First-principles data

La2IrGaSb (P4/mmm) by HISS -> calculated band gap 0.00 eV